hybrid DFT (HSE06) run on CsMgAuTe2 (space group I-4m2) finished: calculated band gap = 1.81 eV